Computed values

TiRuCN (P6_3mc) by MACE-MPA-0 (machine-learned potential) -> Voigt–Reuss–Hill shear modulus 73.22 GPa, E_VRH 194.7 GPa, elastic constant C11 309.2 GPa, elastic constant C12 130.9 GPa, elastic constant C13 121.4 GPa, elastic constant C33 353.3 GPa
Ni3HgC (Pm-3m) by PET-OMat-S (machine-learned potential) -> Voigt–Reuss–Hill shear modulus 55.27 GPa, E_VRH 151.1 GPa, elastic constant C11 296.6 GPa, elastic constant C12 136.0 GPa, elastic constant C44 42.87 GPa
Fe (Fm-3m) by PET-OMat-S (machine-learned potential) -> Voigt–Reuss–Hill shear modulus 99.80 GPa, E_VRH 228.9 GPa, elastic constant C11 167.9 GPa, elastic constant C12 78.12 GPa, elastic constant C44 169.0 GPa, isotropic Poisson ratio (VRH) 0.147 [measured: Fe (Im-3m): shear modulus = 83 GPa (298 K), Young's modulus = 210 GPa (99% Fe), Poisson's ratio = 0.293 (293 K, soft)]
intermetallic Co3Pd2Ni3 (Pm) by EAM (force field) -> Voigt–Reuss–Hill shear modulus 56.04 GPa, E_VRH 150.6 GPa, isotropic Poisson ratio (VRH) 0.343, longitudinal acoustic velocity (polycrystalline average) 4.932 km s⁻¹, polycrystalline shear wave velocity 2.409 km s⁻¹, Debye characteristic temperature from elastic data 350.4 K
ScTiN2 (scandium titanium nitride) (P4mm) by PET-OMat-S (machine-learned potential) -> Voigt–Reuss–Hill shear modulus 160.4 GPa, E_VRH 388.0 GPa, highest phonon frequency at q = 0 for the cell used in the calculation 589.6 cm⁻¹, energy relative to the P4/mmm ordering with 22% unlike pairs 1.264 meV/atom
In2O3 (Pbcn) by PBEsol -> Voigt–Reuss–Hill shear modulus 68.89 GPa, E_VRH 182.5 GPa [measured: In2O3 (phase not stated): Young's modulus = 160.03 GPa (film, 298 K, crystallised by plasma bombardment at -800 V bias, on glass, 30 nm indentation depth, nanoindentation)]
Cs5AuSb2 (cesium gold antimonide) (R-3m) by MACE-MPA-0 (machine-learned potential) -> Voigt–Reuss–Hill shear modulus 5.86 GPa, E_VRH 15.53 GPa, elastic constant C11 26.09 GPa, elastic constant C12 11.05 GPa, elastic constant C13 5.80 GPa, elastic constant C33 35.00 GPa
In2ScAlO6 (indium scandium aluminum oxide) (P4/mmm) by MACE-MPA-0 (machine-learned potential) -> Voigt–Reuss–Hill shear modulus 52.25 GPa, E_VRH 138.9 GPa, elastic constant C11 213.5 GPa, elastic constant C12 125.2 GPa, elastic constant C13 75.55 GPa, elastic constant C33 241.1 GPa